DFT results

Crystal; Space group; System; Method; Remark; Result
MgSc2GeO6; R-3; -; GGA-PBEsol; -; εs 14.8
monoclinic Ti2ZrHfSi4; Pm, #6; -; r²SCAN; -; atomic volume 16.0 Å3/atom
rhombohedral AlOsCl6; R-3m, #166; same cell size and shape as OsTlCl6; r2SCAN+rVV10; -; total magnetic moment per atom 0.12 μB/atom
tetragonal In2ScYN4; I4/mmm, #139; -; rSCAN; -; electron effective mass m* 0.09 m_0
RbSrH2F; P4/mmm; -; WC; without LO-TO splitting; top zone-centre optical mode 1140 cm⁻¹
K2Pb2S3; C2/m; -; rVV10; -; electron effective mass m* 0.66 m_0
orthorhombic AlCuAg; Ama2, #40; -; r2SCAN+SOC; -; formation enthalpy -0.10 eV atom⁻¹
orthorhombic SnGeSSe; Pmmn, #59; at p = 0.5 GPa; BEEF-vdW; doubtful: it relaxed to a cell whose proportions differ from the given one's by over 8%; calculated Eg^dir 0.375 eV